Simulation summary

We ran r²SCAN on Mg3Pd2Ag2 intermetallic in C2/m and found that its avg. Bader vol. (Mg) is 5.9 Å^3, its avg. Bader vol. (Pd) is 26.2 Å^3 and its avg. Bader vol. (Ag) is 23.1 Å^3.

When Na2AgBi intermetallic in Cmcm is calculated with r2SCAN+rVV10, the avg. Bader vol. (Na) is 11.0 Å^3, the avg. Bader vol. (Ag) is 32.1 Å^3 and the avg. Bader vol. (Bi) is 53.1 Å^3.

We ran r2SCAN+rVV10 on Sc6SnSb5 in C2/m and found that its avg. Bader vol. (Sc) is 12.3 Å^3, its avg. Bader vol. (Sn) is 37.7 Å^3 and its avg. Bader vol. (Sb) is 38.1 Å^3.

When Cs2PtPo2 in Immm is calculated with r2SCAN+rVV10, the avg. Bader vol. (Cs) is 39.8 Å^3, the avg. Bader vol. (Pt) is 30.2 Å^3 and the avg. Bader vol. (Po) is 44.8 Å^3.